Simulation summary

B₂PSb (R3m, no. 160), under 8 GPa pressure
functional: r2SCAN meta-GGA
remark: without LO-TO splitting
highest optical phonon frequency at Γ: 818 1/cm